Calculated properties

| Compound | Case | Theory | Remark | Result |
|---|---|---|---|---|
| hydroxylated α-cristobalite SiO2(101) (single silanols, 4.9 OH/nm²) | loss peak (mostly the O-H stretch of OH bonded to Si) in the infrared difference spectrum (after less before, reacting groups only, field normal to the surface, 20 cm-1 line width) of the step O-H* + Hf(MeCp)2Me(OMe) → O-Hf(MeCp)2(OMe)* + CH4, 1.6 nm² surface cell | r2SCAN+rVV10 | such values missed their lab check in r2SCAN+rVV10; the product may have lower forms | vibrational frequency in the harmonic approximation 3773 cm⁻¹ |
| H–Si(100)(2×1) with one Si–H bond per dimer atom | band of the rock of CH3 bonded to N (mixed with the rock of CH3 bonded to C; the higher in wavenumber of 2 such; 2 modes per cell) at the reacting site after the step Si-H* + Hf(NEtMe)4 → Si-Hf(NEtMe)3* + HNEtMe, 1.2 nm² surface cell | r2SCAN+rVV10 | the product may have lower forms | intensity-weighted band centre (harmonic) 1241 cm⁻¹ |
| hydroxylated m-HfO2(-111) with 2.3 terminal and 2.3 bridging OH groups per nm² | band of the bend of OH bonded to two Hf (the highest in wavenumber of 3 such; one mode per cell) at the reacting site after the step OH* + EtSH → SEt* + H2O, 1.3 nm² surface cell | rev-vdW-DF2 | such values missed their lab check in r2SCAN+rVV10; the product may have lower forms | vibrational frequency in the harmonic approximation 1042 cm⁻¹ |